First-principles data

parallel bilayer of GaSe-type AlS on H-MoTe2 in AbA CaaC stacking, stacking written from the bottom layer up, anion sites capitalized, lattice mismatch fully accommodated by strain | LDA (remark: not checked against measurements) | energy relative to AbA BccB stacking: 11.89 meV per unit cell | interlayer spacing between the facing atomic planes: 3.296 Å | electrostatic potential step (vacuum above minus below): 40.4 mV | interlayer shear mode of rigid layers: 16.5 cm-1 | interlayer breathing mode of rigid layers: 31.2 cm-1
bilayer of GaSe-type Ga2SSe (Se-Ga-Ga-S from the bottom) on H-MoTe2 with its upper layer shifted 5/12 of the cell's long diagonal from AbA AbbA stacking, sites lettered from the bottom, anions in capitals, strained to a common lattice, AbA BccB is at 1/3 | r²SCAN+rVV10 (remark: not checked against measurements) | energy relative to AbA BccB stacking: 9.04 meV per unit cell | interlayer spacing between the facing atomic planes: 3.514 Å | electrostatic potential step (vacuum above minus below): -183.5 mV